DFT results

anatase TiO$_{2}$:Y,Li (1 Y replacing Ti, 1 interstitial Li, 16-formula-unit cell) (lowest in energy of the arrangements tried, cell shape and volume relaxed, space group P1) was studied in DD-PBE0 on r2SCAN+rVV10 geometries (remark: not checked against measurements), where its theoretical band gap equals 3.5 eV.

A Ga atom (bonded to 6 O; 3.89 Å from the defect) at interstitial H (charge +1; as a hydroxyl; nearest metals Zn at 2.3 Å, In at 2.6 Å, Ga at 2.8 Å, Zn at 2.9 Å and Ga at 2.9 Å) in amorphous multicomponent oxide with In, Ga and Zn cations in a mole ratio of 1:3:2 was studied in LAK on r2SCAN geometries (remark: such values missed their lab check; a learned potential made the glass; includes a lasting rearrangement of the glass), where its C_Q (e²qQ/h) of ⁷¹Ga equals 20.3 MHz.

Mg/Zr co-substituted Al$_{0.75}$Sc$_{0.25}$N in the layered hexagonal phase, kept flat, with cation-site fractions of 2.08% and 2.08%, respectively (zero stress, one Al$_{34}$Sc$_{12}$ZrMgN$_{48}$ special quasirandom structure (SQS)) was studied in DFT-r2SCAN (remark: not checked against measurements), where its unit-cell parameter a equals 3.411 angstrom and its cell length c equals 4.284 angstrom.

Within LAK ΔSCF on r2SCAN geometries, a Ga atom (neighbours O at 1.83, 1.86 and 1.88 Å; H at 1.61 Å; nearest metal Ga at 3.05 Å; 1.61 Å from the defect) at an O vacancy holding two H (charge 0; as two H on metals; the missing O was bonded to 1 Ga and 2 Zn; nearest metals Ga at 1.9 Å, Zn at 1.9 Å, Zn at 2.1 Å, Zn at 3.1 Å and Ga at 3.3 Å) in amorphous multicomponent oxide with In, Ga and Zn cations in a mole ratio of 1:1:2 (remark: not checked against measurements; a learned potential made the glass) is found to have a ΔBE(Ga 2p) relative to the Ga mean in the defect-free film of 0.13 eV.

An O atom (bonded to 2 In and 2 Ga; 3.50 Å from the defect) at an O vacancy (charge +2; the missing O was bonded to 2 In and 2 Ga; nearest metals In at 1.8 Å, Ga at 2.1 Å, In at 2.2 Å, Ga at 2.6 Å and Ga at 3.4 Å) in amorphous ternary oxide containing indium and gallium in a mole ratio of 2 to 1 was studied in DFT-r2SCAN (remark: not checked against measurements; a learned potential made the glass; includes a lasting rearrangement of the glass; without the cell's charged background, about 0.2 eV higher per unit of positive charge; with the core hole its sign may differ), where its ΔE$_{B}$(O 1s, initial state) with respect to the pristine-film O average equals 0.47 eV and its ΔE$_{B}$(O 1s, initial state) with respect to the same site in the defect-free cell equals 0.26 eV.

Fd-3m Ge_(1−x)O_x with x = 1.56% (6.8×10²⁰ substitutional O atoms per cm³) (periodic array of neutral dopants, at the undoped r2SCAN lattice, site symmetry mm2, no spin-orbit coupling, conduction band edge taken at L) was studied in LAK on r2SCAN geometries (remark: not checked against measurements; another form is close in energy, and other methods may prefer it), where its height of the zone-center valley above the bottom of the conduction band in the pure host equals 0.032 eV, its change from undoped to doped in the band-edge-referenced energy of the conduction valley at k = 0 equals -0.037 eV, its E$_{Δ}$ − E$_{CBM}$ (undoped, valley at k = 0.81 k$_{X}$) equals 0.301 eV and its dopant-induced change in the offset from the band edge of the conduction valley at 0.81 of the Γ–X line equals 0.032 eV.

Within DFT-r2SCAN, wurtzite Al$_{0.75}$Sc$_{0.25}$N doped with Si (6.25% of cation sites), charge-compensated by cation vacancies (2.08% of cation sites) ((0001) film, -1% biaxial strain, one Al$_{32}$Sc$_{12}$Si$_{3}$N$_{48}$ SQS, lowest-barrier unconstrained switching path found, 48 f.u.) (remark: not checked against measurements) is found to have a switching barrier E$_{b}$ of 68.0 meV per formula unit.

S on Se's site in free-standing monolayer GeSe (puckered) was studied in DFT-HSE06 (remark: not checked against measurements), where its E$_{f}$(q=0) relative to α-S and solid Se equals -0.06 eV.

Nd/Al co-doped BaTiO$_{3}$ perovskite (1 Nd replacing Ba and 1 Al replacing Ti per 8 f.u.) (one quasi-random atomic arrangement, vanishing stress tensor, symmetry R3m, pseudo-cubic axes a, b, c from shortest to longest) was studied in PBEsol on r2SCAN+rVV10 geometries (remark: not checked against measurements), where its mean Ba Born charge Z* parallel to a equals 2.81 e, its average Born effective charge of Ba along the b axis equals 2.81 e, its mean Born effective charge Z*$_{cc}$ of Ba equals 2.81 e, its mean Nd Born charge Z* parallel to a equals 4.17 e, its average Born effective charge of Nd along the b axis equals 4.17 e and its mean Born effective charge Z*$_{cc}$ of Nd equals 4.17 e.

Cl substituting for Si at the coincidence interface of Si-terminated NiSi2(111) with Si-terminated 3C-SiC(111) (most stable site, one solute atom per 1.13 nm², matched at 9:13 surface cells, rotated by 13.9°, SiC strained by 2.9% and 2.9%) was studied in DFT-r2SCAN (remark: an idealized interface, with no sites tried inside the SiC), where its r$_{min}$(Cl–Si) measured from the solute equals 2.11 angstrom, its r$_{min}$(Cl–Ni) measured from the solute equals 2.26 angstrom, its r$_{min}$(Cl–C) measured from the solute equals 2.84 angstrom, its net atomic charge of the Cl solute (Bader) equals -0.80 e, its Hirshfeld magnetic moment of the chlorine solute equals 0.00 μB and its Voronoi cell volume of the Cl solute equals 16.7 Å³.

Within DFT-r2SCAN, an interstitial Ca atom in Si-rich hydrogenated amorphous silicon nitride (a-SiN:H) containing 13 at.% H (total cell charge 0, mean over cells of the lowest-energy site) (remark: not checked against measurements; the glass is a bond-switching model) is found to have a heat of solution relative to bulk Ca of -1.12 eV and a solution energy (atomic Ca reference) of -3.22 eV.

Within rev-vdW-DF2, an ordered monolayer of the carboxylic acid C7H6O2 (R-COOH → RCOO* + ½ H2, R = phenyl) on bare Rh(111) (4.6 molecules per nm², 2 per cell) (remark: this kind of calculation missed its lab check; such changes were mostly too negative) is found to have a ΔΦ of -1.87 eV.

Within RPBE//r2SCAN+rVV10, the ligand transfer F* + Al(CH3)3 → CH3* + AlF(CH3)2, which hands CH3 to a top Hf atom (originally bonded to 6 F; already with 2 CH3 in place of as many F) on HfF$_{4}$ (100) (in-plane supercell area: 1.52 nm2) (remark: r2SCAN+rVV10 missed its lab check on barriers; a higher saddle may lie on the way; a lower path may exist; the barrier may be largely the molecule's release from another site; the saddle covers only part of the step; the saddle may be that of another motion) is found to have an energy barrier from the adsorbed state of 1.76 eV and an E$_{TS}$ − E$_{separated}$ reactants of 1.83 eV.

Within DFT-HSE06, an O vacancy near the interface of HfO$_{2}$/SiO$_{2}$ on the Si(001) substrate (d = 1.8 Å on the amorphous HfO$_{2}$ side of interface 3 (second SiO$_{2}$/HfO$_{2}$ interface), coordinated by 3 Hf) (remark: one site in one model; a lower structure may be missing; this method missed its lab check) is found to have a trap energy E$_{T}$ − E$_{V}$ for the +2/+1 transition, referenced to the Si valence band of 0.92 eV, a separation of the Si conduction-band bottom from the +2/+1 charge-state transition level, E$_{CBM}$ − ε of 0.20 eV, an E(+2/+1) − E$_{V}$, with E$_{V}$ of amorphous HfO$_{2}$ of 4.14 eV, a trap level (+2/+1) below E$_{C}$ of a-HfO$_{2}$ of 1.41 eV, an E(+2/+1) − E$_{V}$, with E$_{V}$ of amorphous SiO$_{2}$ of 4.78 eV and a trap level (+2/+1) below E$_{C}$ of a-SiO$_{2}$ of 2.69 eV.

dissociative electron attachment to gas-phase BH$_{2}$(NiPr$_{2}$) yielding H⁻ and BH(NiPr$_{2}$) was studied in B2GP-PLYP-D3(BJ)//ωB97X-D3(BJ) (remark: not checked against measurements), where its thermochemical threshold at 0 K equals 3.92 eV.

P trapped at a vacancy of Nb in NbSi2 (P6222) (P next to 4 Nb and 9 Si, host Si displaced off the lattice sites) was studied in r2SCAN+rVV10 on rescaled r2SCAN geometries (remark: not checked against measurements), where its interstitial P–vacancy binding energy without zero-point correction (positive = attractive) equals 2.41 eV and its trapping energy of interstitial phosphorus at the vacancy (positive if trapping is favourable, including r2SCAN zero-point energy) equals 2.43 eV.

The Zn$_{Al}$–Li$_{Al}$ center in w-AlN (charge 0, spin 3/2, about Cs symmetry, nucleus: Al with 4 N at 1.87 to 1.89 Å, 1.89 Å from the atom with the most spin, mean of 2 alike, the lower in isotropic coupling's size of 2 such) was studied in DD-PBE0 on HSE06 geometries, where its ²⁷Al nuclear quadrupole coupling constant (NQCC) equals 4.05 MHz and its local spin population from Voronoi analysis equals -0.002 electrons.

Ru$_{Ti}$ in rutile TiO$_{2}$ (#136) (charge +1, spin 3/2, about D2h symmetry, nucleus: O with 3 Ti at 1.95 to 1.96 Å, 4.09 Å from the atom with the most spin, mean of 8 alike) was studied in r2SCAN on HSE06 geometries, where its ¹⁷O quadrupole coupling constant equals 1.32 MHz and its local spin population from Voronoi analysis equals 0.003 electrons.

K$_{Si}$ in Si-I (neutral, off-center K, 1 unpaired electron, defect concentration 1×10²⁰ cm⁻³) was studied in r2SCAN + T-matrix and Boltzmann transport (remark: this method missed its lab check; leaves out scattering by the defect's spin or reorientation; rough, as an atom is too loosely held to be harmonic), where its ⟨τ$_{ph}$-def⁻¹⟩ at 1 THz equals 0.79 ns⁻¹, its ⟨τ$_{ph}$-def⁻¹⟩ at 1.5 THz equals 66 ns⁻¹, its ⟨τ$_{ph}$-def⁻¹⟩ at 2 THz equals 170 ns⁻¹, its ⟨τ$_{ph}$-def⁻¹⟩ at 3 THz equals 97 ns⁻¹, its ⟨τ$_{ph}$-def⁻¹⟩ at 4 THz equals 200 ns⁻¹ and its ⟨τ$_{ph}$-def⁻¹⟩ at 6 THz equals 190 ns⁻¹.

Within DFT-r2SCAN, N trapped at a vacancy of Nb in NbAl3 (I4/mmm) (N next to 5 Al) is found to have a shortest N-Al interatomic distance of 1.94 angstrom and a d(N–V_Nb) with the vacancy at the nearest ideal Nb site of 1.77 angstrom.

An O atom (bonded to 1 Ga and 3 Zn at 1.92 to 2.03 Å) in amorphous ternary oxide containing gallium and zinc in a mole ratio of 1 to 2 (defect-free, melt-quenched sample 5) was studied in DFT-r2SCAN (remark: such values missed their lab check; a learned potential made the glass), where its C_Q(¹⁷O) equals 1.82 MHz and its EFG asymmetry parameter η equals 0.70.

Within DFT-HSE06, the Zn$_{Ga}$–Mg$_{Ga}$ center in beta-Ga$_{2}$O$_{3}$ (ground-state structure at each charge state q) (remark: the spin is unsure; not checked against measurements) is found to have a trap level E$_{t}$ − E$_{v}$ (0/−) of 1.00 eV, a dε(0/-1)/dP, referenced to the VBM of -9 meV/GPa and a pressure coefficient of E$_{C}$ − ε(0/-1) of 56 meV/GPa.

In at the Σ17 (530)[001] symmetric tilt grain boundary in bcc Mo (one solute atom per 0.87 nm²) was studied in DFT-PBEsol (remark: the same calculation in r2SCAN missed its lab check), where its minimum segregation energy over all sites, relative to a substitutional site in bulk Mo (negative if bound) equals -0.74 eV.

Within r2SCAN ΔSCF on r2SCAN+rVV10 geometries, a C atom (in C9H17N2O3Zr; bonded to 3 H and N; one of 4 alike) of the adsorbed product of the step O-Zr(C5H5)(NMe2)2* + O3 → O-Zr(NMe2)2(C5H5O3)* (earlier: ZrCp(NMe2)3 binds at O-H and loses NMe2 as HNMe2) on low-cristobalite SiO$_{2}$ (101) facet terminated by single silanols at 4.9/nm² (areal coverage of 0.61 per square nanometer) (remark: its lab check passed, but had no case like this; the product may have lower forms) is found to have a C 1s binding energy (referenced to the vacuum level of the adsorbate-free surface, calibrated to one measured line) of 290.83 eV.